First-principles data

Calculations on the reaction Ru(EtCp)(NC4H4) → C11H12NRu* + H* (by C-H scission; Ru(EtCp)(NC4H4) = (ethylcyclopentadienyl)(pyrrolyl)ruthenium) at a full inhibitor layer of aniline (bound by aniline → C6H6N* + ½ H2; 5.4 per nm²), less one molecule per cell, on clean (111) facet of Cu (1.48 nm² surface unit cell) with r2SCAN+rVV10 yield a Bader charge on the reacting Cu atom in the transition state of 0.05 e, a Bader charge on the reacting C atom in the transition state of -0.35 e and a Bader charge on the reacting H atom in the transition state of -0.06 e.